Computed values

grain-boundary diffusion of Re along the (11$\bar{2}$1)[1$\bar{1}$00] symmetric tilt boundary of hcp Ru by RPBE (remark: the same calculation in r2SCAN missed its lab check) → activation energy for migration of the Re–vacancy pair on Ru sites along [1$\bar{1}$00] 1.39 eV, activation energy for migration of the Re–vacancy pair on Ru sites along [11$\bar{2}$$\bar{6}$] 1.44 eV